We ran r²SCAN on Ag1 Co1 Pd2 in P4/mmm and found that its Fermi-level DOS projected onto Co 3d orbitals (per eV per Co atom) is 1.31, its Fermi-level DOS projected onto Pd 4d orbitals (per eV per Pd atom) is 0.52 and its Fermi-level DOS projected onto Ag 4d orbitals (per eV per Ag atom) is 0.062.